{"compound": "hexagonal Ti₂BN", "space_group": "#194", "method": "the RPA on formation and cohesion (on r2SCAN's orbitals)", "cohesive energy E_coh from ACFDT-RPA [eV atom⁻¹]": 6.20}
{"compound": "thoreaulite (SnTa₂O₆)", "method": "the RPA on formation and cohesion (on r2SCAN's orbitals)", "cohesive energy E_coh from ACFDT-RPA [eV atom⁻¹]": 6.49}
{"compound": "trigonal CaTi₂N₃", "space_group": "#164", "method": "the RPA on formation and cohesion (on r2SCAN's orbitals)", "cohesive energy E_coh from ACFDT-RPA [eV atom⁻¹]": 5.72}
{"compound": "alpha-Fe₂O₃", "method": "the RPA on formation and cohesion (on r2SCAN's orbitals)", "cohesive energy E_coh from ACFDT-RPA [eV atom⁻¹]": 4.87, "experimental value": "cohesive energy = 4.97 eV per atom"}
{"compound": "NiAs-type TiSb", "method": "the RPA on formation and cohesion (on r2SCAN's orbitals)", "cohesive energy E_coh from ACFDT-RPA [eV atom⁻¹]": 4.22}
{"compound": "cubic Ti₄Ge₃", "space_group": "#220", "method": "the RPA on formation and cohesion (on r2SCAN's orbitals)", "cohesive energy E_coh from ACFDT-RPA [eV atom⁻¹]": 4.91}